DFT results

PBE0-D3(BJ)//ωB97X-D3(BJ) predicts that the gas-phase dissociative electron attachment e⁻ + Co(NMe2)2 → Co(NMe2)⁻ + NMe2 (remark: not checked against measurements) has a reaction threshold energy from thermochemistry at 0 K of 2.01 eV.

ωB97M-V//ωB97X-D3(BJ) gives the gas-phase dissociative electron attachment e⁻ + SiClBrI2 → SiClBrI + I⁻ (remark: not checked against measurements) a reaction threshold energy from thermochemistry at 0 K of 0.00 eV.

B2GP-PLYP-D3(BJ)//ωB97X-D3(BJ) gives the dipolar dissociation (DD) channel e⁻ + CHF<sub>2</sub>CH<sub>2</sub> → F⁻ + [C<sub>2</sub>H<sub>3</sub>F]⁺ + e⁻ (gas phase) (parent molecule: 2,2-difluoroethyl radical) (remark: not checked against measurements) a reaction threshold energy from thermochemistry at 0 K of 9.03 eV.

PBE0-D3(BJ)//ωB97X-D3(BJ) gives dissociative electron ionisation of isolated Co(PF<sub>3</sub>)<sub>2</sub> (products: Co(PF<sub>3</sub>), PF<sub>3</sub>⁺, 2 e⁻) (remark: not checked against measurements; the double hybrid and the other functionals disagree) a reaction threshold energy from thermochemistry at 0 K of 12.68 eV.

r²SCAN-D4//ωB97X-D3(BJ) gives the gas-phase dissociative ionization e⁻ + Ru(Me-amd)2(CO)2 → Ru(Me-amd)(CO)2⁺ + Me-amd + 2 e⁻ (Me-amd: N,N'-dimethylacetamidinato) (remark: not checked against measurements; a ground state's spin is unsure) a reaction threshold energy from thermochemistry at 0 K of 10.06 eV.

B2GP-PLYP-D3(BJ)//ωB97X-D3(BJ) gives the H-loss channel forming AsHBr⁻ in DEA to gaseous AsH<sub>2</sub>Br (remark: not checked against measurements) a reaction threshold energy from thermochemistry at 0 K of 1.30 eV.

PBE0-D3(BJ)//ωB97X-D3(BJ) gives the gas-phase dissociative ionization e⁻ + TaCl4(OPh) → TaCl4⁺ + OPh + 2 e⁻ (remark: not checked against measurements) a reaction threshold energy from thermochemistry at 0 K of 10.35 eV.

B2GP-PLYP-D3(BJ)//ωB97X-D3(BJ) gives the gas-phase dissociative ionization e⁻ + SnH3I → SnH3 + I⁺ + 2 e⁻ (remark: not checked against measurements) a reaction threshold energy from thermochemistry at 0 K of 13.07 eV.

ωB97M-V//ωB97X-D3(BJ) gives the gas-phase dissociative ionization e⁻ + BMe2(SMe) → BMe2 + SMe⁺ + 2 e⁻ (remark: not checked against measurements) a reaction threshold energy from thermochemistry at 0 K of 13.79 eV.

PBE0-D3(BJ)//ωB97X-D3(BJ) gives Si(NCO)⁻ formation through loss of neutral NCO in DEA to gaseous Si(NCO)<sub>2</sub> (remark: not checked against measurements) a reaction threshold energy from thermochemistry at 0 K of 3.32 eV.

ωB97M-V//ωB97X-D3(BJ) predicts that the electron-induced loss of a singly charged oxygen cation from gas-phase HCOF leaving neutral CHF and 2 free electrons (remark: not checked against measurements) has a reaction threshold energy from thermochemistry at 0 K of 21.75 eV.

ωB97M-V//ωB97X-D3(BJ) predicts that the gas-phase ion-pair formation e⁻ + ScCl3(OMe2) → ScCl2(OMe2)⁺ + Cl⁻ + e⁻ (remark: not checked against measurements) has a reaction threshold energy from thermochemistry at 0 K of 7.64 eV.